| Formula | Symmetry | Case | Method | Calculated smallest direct gap [eV] |
|---|---|---|---|---|
| AlSbSe | P21/m | on the lattice of AlBiSe | HSE06+D3 | 2.160 |